Calculated properties

compound, space group, case, method, remark, result
Hf4GaSi, I422, -, MS2, doubtful: it includes the strain energy of another functional's geometry, E_f -0.56 eV atom⁻¹
In5P2As2Sb, Cm, "+1.6% uniaxial strain along [100], other dimensions held", r2SCAN+D3(BJ)-ATM, -, "energy difference ΔE with respect to the unstrained lattice 2.464 meV per atom; uniaxial stress (+ tensile, − compressive) 1.729 GPa"
As, C2/m, -, LDA (VWN), -, electronic DOS in a window of about ±0.4 eV centered on the Fermi energy 0.134 states/eV per atom
AuBO₂, "I-42d, No. 122", -, RPA@r2SCAN, -, E_f -1.17 eV atom⁻¹